DFT results

[DFT-HSE06] oxygen-vacancy–sulfur complex near the interface of an amorphous SiO2 film on amorphous InGaZnO4, 0.3 angstroms inside the SiO2 (amorphous) from interface 1 (remark: one site in one model; this method missed its lab check): one third of the trace of the 33S hyperfine tensor A, atom with the most spin, charge state +1 = 60.6 MHz